DFT results

A two-dimensional crystal of Ga3Se2S was studied in PBE0@PBE, where its calculated direct band gap equals 3.775 eV.